Simulation summary

Compound	Case	Method	Remark	net reaction energy per atom removed [eV]
β-ZrF4(-111) surface	reaction Zr* + 4 F* + 2 HNMe2(g) → Zr vacancy + ZrF2(NMe2)2(g) + 2 HF(g) at a top Zr atom (originally bonded to 6 F), cell area 1.80 nm²	HSE06-D3(BJ)//r2SCAN+rVV10	r2SCAN+rVV10 missed its lab check on which materials etch	4.60